Computed values

Within LAK on r2SCAN geometries, an O atom (bonded to 2 In and 2 Ga; 3.31 Å from the defect) at an O vacancy (charge 0; the missing O was bonded to 2 In, 1 Ga and 1 Zn; nearest metals In at 2.1 Å, Zn at 2.2 Å, In at 2.3 Å, Ga at 2.4 Å and Zn at 3.3 Å) in amorphous InGaZnO4 (a-InGaZnO4) (remark: such values missed their lab check; a learned potential made the glass) is found to have a ¹⁷O quadrupole coupling C_Q (eQV_zz/h) of -2.75 MHz.
An O atom (bonded to 4 In; 2.63 Å from the defect) at an O vacancy holding two H (charge 0; as two H on metals; the missing O was bonded to 4 In; nearest metals In at 2.1 Å, In at 2.2 Å, In at 2.3 Å, In at 2.3 Å and In at 3.4 Å) in amorphous In-Ga-Zn oxide (In:Ga:Zn = 10:1:1) was studied in DFT-r2SCAN (remark: such values missed their lab check; a learned potential made the glass), where its ¹⁷O quadrupole coupling C_Q (eQV_zz/h) equals -1.13 MHz and its quadrupolar asymmetry parameter ηQ equals 0.60.
An O atom (bonded to 2 Ga and 1 Zn; 2.85 Å from the defect) at an O vacancy holding one H (charge +1; as H on metal; the missing O was bonded to 3 Ga; nearest metals Ga at 1.7 Å, Ga at 1.8 Å, Ga at 2.2 Å, Ga at 3.5 Å and Ga at 3.5 Å) in a-GaZnO (Ga:Zn = 5:1) was studied in HSE06 on r2SCAN geometries (remark: such values missed their lab check; a learned potential made the glass), where its ¹⁷O quadrupole coupling C_Q (eQV_zz/h) equals 5.18 MHz.
Within HSE06 on r2SCAN geometries, an O atom (bonded to 1 In, 1 Ga and 1 Zn at 1.81 to 2.06 Å) in amorphous multicomponent oxide with In, Ga and Zn cations in a mole ratio of 2:1:1 (defect-free, quenched sample 2) (remark: such values missed their lab check; a learned potential made the glass) is found to have a ¹⁷O quadrupole coupling C_Q (eQV_zz/h) of 4.28 MHz.
An O atom (bonded to 2 In, 1 Ga and 1 Zn at 1.93 to 2.31 Å) in amorphous multicomponent oxide with In, Ga and Zn cations in a mole ratio of 2:2:1 (defect-free, quenched sample 2) was studied in HSE06 on r2SCAN geometries (remark: such values missed their lab check; a learned potential made the glass), where its ¹⁷O quadrupole coupling C_Q (eQV_zz/h) equals -1.81 MHz.
An O atom (bonded to 1 In, 1 Ga and 1 Zn; 2.48 Å from the defect) at interstitial H (charge -1; as H on metal; nearest metals In at 1.9 Å, In at 2.1 Å, Ga at 2.2 Å, Zn at 3.0 Å and Zn at 3.1 Å) in amorphous multicomponent oxide with In, Ga and Zn cations in a mole ratio of 5:1:3 was studied in DFT-r2SCAN (remark: such values missed their lab check; a learned potential made the glass; usually not the lowest form at this charge), where its ¹⁷O quadrupole coupling C_Q (eQV_zz/h) equals 4.28 MHz and its quadrupolar asymmetry parameter ηQ equals 0.61.
Within HSE06 on r2SCAN geometries, an O atom (bonded to 1 In and 2 Ga at 1.89 to 2.11 Å) in amorphous In-Ga oxide (In:Ga = 1:2) (defect-free, quenched sample 1) (remark: such values missed their lab check; a learned potential made the glass) is found to have a ¹⁷O quadrupole coupling C_Q (eQV_zz/h) of 4.73 MHz.
Within HSE06 on r2SCAN geometries, an O atom (bonded to 1 In and 2 Ga; 3.88 Å from the defect) at an O vacancy (charge 0; the missing O was bonded to 3 Ga; nearest metals Ga at 1.4 Å, Ga at 1.7 Å, Ga at 2.1 Å, Ga at 3.5 Å and Ga at 3.5 Å) in amorphous multicomponent oxide with In, Ga and Zn cations in a mole ratio of 1:3:2 (remark: such values missed their lab check; a learned potential made the glass) is found to have a ¹⁷O quadrupole coupling C_Q (eQV_zz/h) of 3.45 MHz.
An O atom (bonded to 3 Zn; 3.53 Å from the defect) at an O vacancy (charge 0; the missing O was bonded to 3 In and 1 Zn; nearest metals In at 1.2 Å, Zn at 2.1 Å, In at 2.3 Å, In at 3.1 Å and In at 3.2 Å) in a-InZnO (In:Zn = 1:2) was studied in HSE06 on r2SCAN geometries (remark: such values missed their lab check; a learned potential made the glass; the structure isn't a minimum in HSE06), where its ¹⁷O quadrupole coupling C_Q (eQV_zz/h) equals 5.13 MHz.
An O atom (bonded to 3 In and 1 Zn; 3.91 Å from the defect) at interstitial H (charge +1; as a hydroxyl; nearest metals Zn at 2.4 Å, In at 2.5 Å, Zn at 2.6 Å, In at 2.7 Å and Zn at 2.7 Å) in a-InZnO (In:Zn = 1:1) was studied in DFT-r2SCAN (remark: such values missed their lab check; a learned potential made the glass; includes a lasting rearrangement of the glass), where its ¹⁷O quadrupole coupling C_Q (eQV_zz/h) equals -2.03 MHz and its quadrupolar asymmetry parameter ηQ equals 0.52.
Within HSE06 on r2SCAN geometries, an O atom (bonded to 4 In; 3.28 Å from the defect) at interstitial H (charge -1; as a hydroxyl; nearest metals In at 2.5 Å, In at 2.5 Å, In at 2.6 Å, In at 2.8 Å and In at 2.8 Å) in amorphous In2O3 (a-In2O3) (remark: such values missed their lab check; a learned potential made the glass; it may ionize in a larger cell; metals trap two of the electrons, and in HSE06 such forms are almost never as stable as charge +1; includes a lasting rearrangement of the glass) is found to have a ¹⁷O quadrupole coupling C_Q (eQV_zz/h) of -2.25 MHz.
An O atom (bonded to 3 In and 1 Ga; to 2 In and 1 Ga without the defect; 3.36 Å from the defect) at an O vacancy holding two H (charge +2; as one H on metal and a hydroxyl; the missing O was bonded to 2 In and 1 Ga; nearest metals Ga at 1.9 Å, In at 2.3 Å, In at 2.3 Å, Ga at 3.6 Å and In at 3.7 Å) in a-InGaO (In:Ga = 1:1) was studied in LAK on r2SCAN geometries (remark: such values missed their lab check; a learned potential made the glass), where its ¹⁷O quadrupole coupling C_Q (eQV_zz/h) equals -1.72 MHz.
An O atom (bonded to 1 Ga and 3 Zn at 1.85 to 2.08 Å) in amorphous multicomponent oxide with In, Ga and Zn cations in a mole ratio of 3:1:2 (defect-free, quenched sample 3) was studied in r2SCAN with semicore states (remark: such values missed their lab check; a learned potential made the glass), where its ¹⁷O quadrupole coupling C_Q (eQV_zz/h) equals 2.02 MHz.
An O atom (bonded to 3 Ga at 1.84 to 1.88 Å) in a-GaZnO (Ga:Zn = 2:1) (defect-free, quenched sample 2) was studied in LAK on r2SCAN geometries (remark: such values missed their lab check; a learned potential made the glass), where its ¹⁷O quadrupole coupling C_Q (eQV_zz/h) equals 5.43 MHz.
An O atom (bonded to 4 Ga; 3.28 Å from the defect) at an O vacancy (charge +2; the missing O was bonded to 4 Ga; nearest metals Ga at 2.1 Å, Ga at 2.2 Å, Ga at 2.3 Å, Ga at 2.4 Å and Ga at 3.3 Å) in amorphous Ga2O3 was studied in LAK on r2SCAN geometries (remark: such values missed their lab check; a learned potential made the glass), where its ¹⁷O quadrupole coupling C_Q (eQV_zz/h) equals -1.31 MHz.
Within LAK on r2SCAN geometries, an O atom (bonded to 4 In; 3.14 Å from the defect) at an O vacancy (charge 0; the missing O was bonded to 1 In, 1 Ga and 1 Zn; nearest metals In at 1.4 Å, Zn at 1.9 Å, Zn at 2.7 Å, Ga at 3.1 Å and In at 3.4 Å) in amorphous In-Ga-Zn oxide (In:Ga:Zn = 4:2:3) (remark: such values missed their lab check; a learned potential made the glass) is found to have a ¹⁷O quadrupole coupling C_Q (eQV_zz/h) of 1.53 MHz.
An O atom (bonded to 1 In and 3 Zn; 2.96 Å from the defect) at an O vacancy holding one H (charge -1; as H on metal; the missing O was bonded to 2 In and 1 Zn; nearest metals In at 1.6 Å, In at 2.1 Å, In at 2.2 Å, Zn at 2.6 Å and Zn at 3.1 Å) in amorphous In-Ga-Zn oxide (In:Ga:Zn = 3:1:1) was studied in DFT-r2SCAN (remark: such values missed their lab check; a learned potential made the glass; it may ionize in a larger cell; metals trap two of the electrons, and in HSE06 such forms are almost never as stable as charge +1), where its ¹⁷O quadrupole coupling C_Q (eQV_zz/h) equals -3.44 MHz and its quadrupolar asymmetry parameter ηQ equals 0.28.
Within HSE06 on r2SCAN geometries, an O atom (bonded to 1 Ga and 2 Zn; 2.93 Å from the defect) at interstitial H (charge -1; as H on metal; nearest metals Zn at 1.6 Å, Zn at 1.8 Å, Zn at 2.8 Å, Zn at 3.2 Å and Ga at 3.3 Å) in a-GaZnO (Ga:Zn = 1:2) (remark: such values missed their lab check; a learned potential made the glass; usually not the lowest form at this charge; includes a lasting rearrangement of the glass) is found to have a ¹⁷O quadrupole coupling C_Q (eQV_zz/h) of 4.81 MHz.
An O atom (bonded to 3 In; 3.61 Å from the defect) at an O vacancy holding one H (charge +1; as H on metal; the missing O was bonded to 2 In and 1 Ga; nearest metals In at 2.0 Å, In at 2.2 Å, Ga at 2.9 Å, In at 3.3 Å and In at 3.9 Å) in amorphous multicomponent oxide with In, Ga and Zn cations in a mole ratio of 4:1:1 was studied in LAK on r2SCAN geometries (remark: such values missed their lab check; a learned potential made the glass; includes a lasting rearrangement of the glass), where its ¹⁷O quadrupole coupling C_Q (eQV_zz/h) equals 5.09 MHz.
An O atom (bonded to 1 In and 3 Zn; 3.91 Å from the defect) at an O vacancy holding one H (charge +1; as H on metal; the missing O was bonded to 2 In and 2 Zn; nearest metals Zn at 2.2 Å, In at 2.2 Å, Zn at 2.6 Å, Zn at 2.6 Å and In at 2.7 Å) in amorphous multicomponent oxide with In, Ga and Zn cations in a mole ratio of 5:1:6 was studied in DFT-r2SCAN (remark: such values missed their lab check; a learned potential made the glass), where its ¹⁷O quadrupole coupling C_Q (eQV_zz/h) equals 2.71 MHz and its quadrupolar asymmetry parameter ηQ equals 0.53.